According to DFT-r2SCAN, monoclinic MnSn$_{3}$S$_{6}$ (P2$_{1}$/m) has a ΔH$_{f}$ of -0.56 eV atom⁻¹. At the DFT-r2SCAN level, cubic LiMgPtAl (F$\bar{4}$3m) shows a ΔH$_{f}$ of -0.78 eV atom⁻¹. At the DFT-r2SCAN level, monoclinic Ba$_{3}$ZnIn$_{3}$ (C2/m) shows a ΔH$_{f}$ of -0.49 eV atom⁻¹. According to r²SCAN+rVV10, monoclinic RbAg$_{3}$Te$_{2}$ (C2/m) has a ΔH$_{f}$ of -0.45 eV atom⁻¹.